## ordered AlP0.375As0.25Sb0.375 (P3m1), neutral Sb_{Al} center (next to 1 As and 3 Sb), 48-site supercell, all Δμ = 0 relative to the elemental phases
MACE-MPA-0 (machine-learned potential) results
formation energy: 1.3 eV